DFT results

Stillinger-Weber (force field) predicts that rhombohedral Zn2SeTe (space group R3m) has an atomic volume of 25.6 Å³ per atom.

MACE-MPA-0 (machine-learned potential) gives cubic LiCoAl2 (space group Fm-3m) an atomic volume of 12.4 Å³ per atom.

vdW-DF predicts that AlCu3 (space group Pmm2) (on the lattice of NiCu3) has an average DOS within approximately ±0.2 eV of the Fermi level of 0.287 states/eV per atom.

GGA-PBEsol gives orthorhombic Au3Cu3Sn2 (space group Amm2) an atomic volume of 16.5 Å³ per atom.

GGA-PBE gives monoclinic Y2ScInN4 (space group Cm) (under uniaxial strain of -2.25% in the [100] direction, other dimensions fixed) a CBM effective mass of 0.37 mₑ.

GGA-PBE gives trigonal SrMn2As2 (space group P-3m1) (remark: not the ground state; doubtful) an atomic volume of 21.9 Å³ per atom.

PBE0 predicts that orthorhombic In5P4As (space group Imm2) (uniaxial [010] strain of +3%) has a calculated E_g of 1.37 eV.

GGA-PBE predicts that tetragonal SrPbNb2O6 (space group P4/mmm) (remark: without LO-TO splitting) has a highest phonon wavenumber at q = 0 (without LO–TO splitting) of 604 cm⁻¹.